Calculated properties

Q: What does r²SCAN give for H in an interstitial position (Hᵢ) in Sc₃Al₅O₁₂ in Ia3̄d, no. 230?
A: The binding energy of a single interstitial H atom is -2.57 eV, the relaxation volume Ω_rel of an interstitial hydrogen atom is 5.4 Å^3 and the M_tot(host cell + one H atom) − M_tot(host cell) is 0.45 μB.

Q: What does r2SCAN+rVV10 give for H in an interstitial position (Hᵢ) in U₃ScSb₅ in P6₃/mcm, no. 193?
A: The binding energy of a single interstitial H atom is -0.45 eV, the relaxation volume Ω_rel of an interstitial hydrogen atom is 3.5 Å^3 and the M_tot(host cell + one H atom) − M_tot(host cell) is -0.23 μB.

Task: estimate the r²SCAN result for H in an interstitial position (Hᵢ) in MgGaCrO₄ in Imma, no. 74.
Answer: binding energy of a single interstitial H atom -2.40 eV, relaxation volume Ω_rel of an interstitial hydrogen atom 6.4 Å^3 and M_tot(host cell + one H atom) − M_tot(host cell) 1 μB

Task: estimate the r²SCAN result for H in an interstitial position (Hᵢ) in Th₅Pd₂Au in I4/mcm, no. 140.
Answer: binding energy of a single interstitial H atom 0.78 eV, relaxation volume Ω_rel of an interstitial hydrogen atom 3.3 Å^3 and M_tot(host cell + one H atom) − M_tot(host cell) 0.00 μB

Task: estimate the r²SCAN result for H in an interstitial position (Hᵢ) in CsCl-type NiGa.
Answer: binding energy of a single interstitial H atom -1.10 eV, relaxation volume Ω_rel of an interstitial hydrogen atom 4.1 Å^3 and M_tot(host cell + one H atom) − M_tot(host cell) 0.00 μB

Q: What does r²SCAN give for interstitial H in LaSm2Co in Pnma (remark: 4f moments left out)?
A: The binding energy of a single interstitial H atom is 0.89 eV, the relaxation volume Ω_rel of an interstitial hydrogen atom is 1.6 Å^3 and the M_tot(host cell + one H atom) − M_tot(host cell) is 0.76 μB.

Task: estimate the r²SCAN result for H in an interstitial position (Hᵢ) in ZnAl₂SnAs₄ in I4̄, no. 82 (remark: may include the filling of a band).
Answer: binding energy of a single interstitial H atom -1.61 eV

Q: What does r²SCAN give for H in an interstitial position (Hᵢ) in TaVC₂ in R3̄m, no. 166?
A: The binding energy of a single interstitial H atom is -1.34 eV, the relaxation volume Ω_rel of an interstitial hydrogen atom is 3.5 Å^3 and the M_tot(host cell + one H atom) − M_tot(host cell) is 0.28 μB.

Task: estimate the r²SCAN result for H in an interstitial position (Hᵢ) in Ru₄Al₃Ge in Pmmm, no. 47.
Answer: binding energy of a single interstitial H atom -0.35 eV, relaxation volume Ω_rel of an interstitial hydrogen atom 3.0 Å^3 and M_tot(host cell + one H atom) − M_tot(host cell) 0.00 μB

Task: estimate the r²SCAN result for H in an interstitial position (Hᵢ) in VTcSi₄ in P6₄22, no. 181.
Answer: binding energy of a single interstitial H atom -2.09 eV, relaxation volume Ω_rel of an interstitial hydrogen atom 4.5 Å^3 and M_tot(host cell + one H atom) − M_tot(host cell) 0.73 μB

Q: What does r²SCAN give for interstitial H in Co12Zn3InN3 in R-3m?
A: The binding energy of a single interstitial H atom is 0.36 eV, the relaxation volume Ω_rel of an interstitial hydrogen atom is 0.6 Å^3, the M_tot(host cell + one H atom) − M_tot(host cell) is -3.3 μB and the loss of net moment upon insertion of a single hydrogen atom is 3.30 μB.

Task: estimate the r²SCAN result for H in an interstitial position (Hᵢ) in LiGdSiO₄ in Pnma, no. 62.
Answer: binding energy of a single interstitial H atom -2.40 eV, relaxation volume Ω_rel of an interstitial hydrogen atom 7.0 Å^3 and M_tot(host cell + one H atom) − M_tot(host cell) 1 μB

Q: What does r²SCAN give for interstitial H in TaV4C5 in I4/m?
A: The binding energy of a single interstitial H atom is -1.41 eV, the relaxation volume Ω_rel of an interstitial hydrogen atom is 4.0 Å^3 and the M_tot(host cell + one H atom) − M_tot(host cell) is 0.00 μB.

Task: estimate the r²SCAN result for H in an interstitial position (Hᵢ) in HfFeCo₂ in P4/mmm, no. 123.
Answer: binding energy of a single interstitial H atom 0.11 eV, relaxation volume Ω_rel of an interstitial hydrogen atom 2.3 Å^3, M_tot(host cell + one H atom) − M_tot(host cell) 0.84 μB and loss of net moment upon insertion of a single hydrogen atom -0.84 μB

Q: What does r²SCAN give for H in an interstitial position (Hᵢ) in LuSc₇RuPd₅CuAu in P4/nmm, no. 129?
A: The binding energy of a single interstitial H atom is 1.11 eV, the relaxation volume Ω_rel of an interstitial hydrogen atom is 0.2 Å^3 and the M_tot(host cell + one H atom) − M_tot(host cell) is 0.00 μB.

Task: estimate the r²SCAN result for H in an interstitial position (Hᵢ) in Ir₂SnSb in Pmmn, no. 59.
Answer: binding energy of a single interstitial H atom -0.49 eV, relaxation volume Ω_rel of an interstitial hydrogen atom -4.2 Å^3 and M_tot(host cell + one H atom) − M_tot(host cell) 0.00 μB

Task: estimate the r²SCAN result for H in an interstitial position (Hᵢ) in HfAs₂ in Pnma, no. 62 (remark: in a cell of 24 atoms).
Answer: binding energy of a single interstitial H atom -1.17 eV and relaxation volume Ω_rel of an interstitial hydrogen atom 6.0 Å^3

Task: estimate the r²SCAN result for interstitial H in GaZr4N3 in P63/mmc.
Answer: binding energy of a single interstitial H atom -0.12 eV, relaxation volume Ω_rel of an interstitial hydrogen atom 1.2 Å^3 and M_tot(host cell + one H atom) − M_tot(host cell) 0.00 μB

Task: estimate the r2SCAN+rVV10 result for H in an interstitial position (Hᵢ) in Na₂LuBiTe₄ in R3̄m, no. 166.
Answer: binding energy of a single interstitial H atom -1.64 eV, relaxation volume Ω_rel of an interstitial hydrogen atom 12.2 Å^3 and M_tot(host cell + one H atom) − M_tot(host cell) 0.99 μB